Q: What does Boltzmann equation in r²SCAN, with Si's mass set to 74.9 give for zircon-type ZrSiO₄ (temperature: 300, grain: 20, mass of: Si, mass: 74.9)?
A: The κ_l,avg (300 K, BTE, r2SCAN, mass of one element modified) is 20.68 W m⁻¹ K⁻¹, the lattice thermal conductivity along the most conductive direction at 300 K (BTE, r2SCAN, atomic mass of one element changed) is 24.62 W m⁻¹ K⁻¹, the lattice thermal conductivity along the least conductive direction at 300 K (BTE, r2SCAN, one element's atomic mass modified) is 18.71 W m⁻¹ K⁻¹, the κ_L,max/κ_L,min at 300 K (r²SCAN, BTE, mass of one element modified) is 1.32, the κ_lat (avg., isotopically pure, 300 K, r2SCAN-BTE, mass of one element modified) is 21.00 W m⁻¹ K⁻¹ and the average phonon linewidth-to-frequency ratio at 300 K from the r2SCAN Boltzmann transport equation with the mass of one element modified is 0.89 %.

Task: estimate the DFT (r2SCAN) result for Mg₃Pt₂Hg (P4/mmm).
Answer: ΔH_f -0.7 eV atom⁻¹

Task: estimate the DFT (r2SCAN) result for the (111) surface of ZnTiNb2O8 (P2).
Answer: surface energy 1.1 J/m²

Task: estimate the DFT (r2SCAN) result for the (010) surface of TaNiAl (Amm2).
Answer: work function φ 4.5 eV

Task: estimate the Meep, on r²SCAN result for Mn₂Pt₅Ge (Pbam).
Answer: wire-grid polarizer extinction ratio at 365 nm 30.5 dB and WGP transmission T (λ = 365 nm) 66 %

Task: estimate the r²SCAN+U result for delafossite cuprous ferrite (R3̄m).
Answer: phonon mean free path at 50% cumulative lattice thermal conductivity at 300 K (BTE, r2SCAN+U) 80.0 nm, Γ_4ph/Γ_total of heat-carrying phonons at 300 K (r2SCAN+U, BTE) 20.0 % and enhancement of lattice thermal conductivity by isotopic purification at 300 K (r2SCAN+U) 1.39 %

Task: estimate the hybrid DFT (HSE06) result for Ca5Al6O14 (Cmc21).
Answer: calculated minimum direct energy gap 6.01 eV, density 3.05 g/cm3 and energy relative to competing phases 2 meV atom⁻¹
When it is measured, the density is 3067 kg/m³ (X-ray density).

Q: What does r²SCAN+U give for BaFe(SO₄)₂ (P1̄)?
A: The phonon mean free path at 50% cumulative lattice thermal conductivity at 300 K (BTE, r2SCAN+U) is 8.0 nm and the Γ_4ph/Γ_total of heat-carrying phonons at 300 K (r2SCAN+U, BTE) is 16.6 %.